DFT results

Task: estimate the PBE0-D3(BJ) on r²SCAN+rVV10 geometries result for the reaction Si-C + H2 → Si-H + H-C of one molecule with one Si-C bond in organosilicate glass (SiCOH) with CH2 as a quarter of its bridges (modelled as Si32C16O48H32) (at one 1.88 Å bond picked for a low transition state, with the attacked Si bonded to 1 O and 3 C, and the leaving C to 2 H and 2 Si at angles of 107°, 108° and 117° to the bond) (remark: the same calculation in r2SCAN+rVV10 missed its lab check on reaction energies; the glass is a bond-switching model).
Answer: reaction energy (from the free gas and the empty glass, negative if favourable) 0.23 eV

Q: What does r²SCAN (VASP) give for interstitial Na at the (111) extrinsic stacking fault in Ge in Fd-3m (charge state +1) (remark: not checked against measurements)?
A: The segregation energy (on the lowest site in or beside the fault, negative if bound) is -0.542 eV.

Q: What does r²SCAN on r²SCAN+rVV10 geometries give for a surface Rh atom (bonded to 9 Rh, and to N of the adsorbate; 0.1 Å above the adsorbate-free surface's top heavy atom; one of 3 alike) beside intact adsorbed NO on clean Rh(111) (surface coverage 1.01 nm⁻²)?
A: The Bader charge of Rh (ground state) is 0.11 e and the Bader charge of Rh (with the core hole, counting its charge) is -0.01 e.

Task: estimate the ωB97M-V//PBE0-D3(BJ) result for the gas-phase reaction GaCl2(OAc) → GaCl2 + OAc (remark: not checked against measurements).
Answer: bond dissociation enthalpy at 298 K 448.5 kJ/mol, Gibbs energy of reaction at 298 K and 1 bar 394 kJ/mol, Gibbs energy of reaction at 500 K and 1 bar 356 kJ/mol and Gibbs energy of reaction at 700 K and 1 bar 319 kJ/mol

Q: What does r²SCAN-D4//rev-vdW-DF2 give for the sublimation 1/2 Ga2(C8H15N2)2(Et)4(s) → GaC12H25N2(g) (C8H15N2 has SMILES CCC(C)N=C1CCC[N-]1) (molecular crystal, space group P21/c, 2 formula units per primitive cell, hypothetical packing copied from the Al analogue) (remark: the same calculation in rev-vdW-DF2 missed its lab check on differences between like compounds)?
A: The static sublimation energy (no vibrations) is 120.1 kJ/mol and the sublimation enthalpy at 298 K is 114.6 kJ/mol.

Task: estimate the ωB97M-V//ωB97X-D3(BJ) result for the gas-phase dissociation MoCp2(OH)2 → MoCp2(OH) + OH (remark: not checked against measurements).
Answer: bond dissociation energy at 0 K 2.87 eV

Task: estimate the DFT-PBEsol result for a Cl interstitial in TiSi2 in Cmcm (remark: not checked against measurements; a host atom left its site as it relaxed).
Answer: formation energy relative to that of Cl's most stable site (extreme Ti-rich limit, where a native defect costs no energy) 4.04 eV, formation energy relative to that of Cl's most stable site (extreme Si-rich limit, where a native defect costs no energy) 2.87 eV and formation energy relative to that of Cl's most stable site (chemical potentials midway between their two extremes) 3.40 eV

Task: estimate the B2GP-PLYP-D3(BJ)//ωB97X-D3(BJ) result for the gas-phase dissociative ionization e⁻ + YMeCl2 → YMeCl + Cl⁺ + 2 e⁻ (remark: not checked against measurements).
Answer: thermochemical threshold energy at 0 K 18.18 eV